| formula | space group | system | theory | remark | isotropic ¹⁹F hyperfine coupling constant [MHz] | axial component b of the fluorine-19 hyperfine interaction (A∥ = a_iso + 2b) [MHz] |
|---|---|---|---|---|---|---|
| HfZrO4 | Pc | Al on Zr's site next to F on O's site, polar orthorhombic phase, Hf and Zr in alternate (001) planes, charge +1, spin 1/2, on the O site with 2 Hf and 1 Zr at a mean 2.11 Å, about C1 symmetry, nucleus: F with 2 Hf at 2.11 to 2.26 Å and 1 Al at 2.29 Å, part of the defect, 2.92 Å from the atom with the most spin | hybrid DFT (HSE06) | a lower, rearranged state exists; in a test radical the isotropic part was over 25% off the all-electron value | -8.48 | 1.85 |
| monoclinic ZrO2 | P21/c | Cl on O's site next to interstitial F, charge +1, spin 1/2, on the O site with 3 Zr at a mean 2.09 Å, about C1 symmetry, nucleus: F with 3 Zr at 2.19 to 2.50 Å, 1 O at 2.40 Å and 1 Cl at 2.49 Å, part of the defect, 3.96 Å from the atom with the most spin | r²SCAN on HSE06 geometries | this charge is never the stable one; in a test radical the isotropic part was over 25% off the all-electron value | 10.1 | 14.8 |
| wurtzite GaN | - | B_Ga-F_N complex, charge +1, spin 1/2, about C1 symmetry, nucleus: F with 2 Ga at 1.95 to 1.97 Å, part of the defect, 2.59 Å from the atom with the most spin | hybrid DFT (HSE06) | this charge is never the stable one; in a test radical the isotropic part was over 25% off the all-electron value | 1321 | 97.2 |
| monoclinic HfO₂ | - | F_O-In_Hf complex, charge +1, spin 1/2, on the O site with 3 Hf at a mean 2.08 Å, about C1 symmetry, nucleus: F with 2 Hf at 2.13 to 2.15 Å and 1 In at 2.38 Å, part of the defect, 2.8 Å from the atom with the most spin | r²SCAN on HSE06 geometries | in a test radical the isotropic part was over 25% off the all-electron value | -2.97 | 4.51 |